Computed values

[hybrid DFT (HSE06)] β-MoB2 (R-3m), Re substituting for Mo, 1 in 8: substitution energy E_sub = 0.61 eV
[OFR2] M-YNbO4, point defect In_Y, 1 in 4 (remark: doubtful: it includes the strain energy of another functional's geometry): substitution energy E_sub = 6.05 eV
[DFT-PBEsol] MgCuO2 (Cmme), point defect Ag_Cu, 1 in 8: substitution energy E_sub = 1.35 eV
[r2SCAN+rVV10] hcp Ag (P63/mmc), Ni substituting for Ag, 1 in 36 (remark: doubtful): substitution energy E_sub = 1.01 eV
[hybrid DFT (HSE06)] NiAs-type TiSe, point defect Li_Ti, 1 in 18: substitution energy E_sub = -0.05 eV
[DFT (r2SCAN)] B2 NiAl, point defect W_Ni, 1 in 16: substitution energy E_sub = 2.60 eV
[SevenNet-l3i5 (machine-learned potential)] Ir3PtGa4 (P4/mmm), point defect Ge_Ga (14-fold site), 1 in 16: substitution energy E_sub = 0.84 eV
[DFT (r2SCAN)] SrCa5Se6 (C2/m), point defect Cl_Se (site 1 of 2), 1 in 18 (remark: doubtful): substitution energy E_sub = 0.68 eV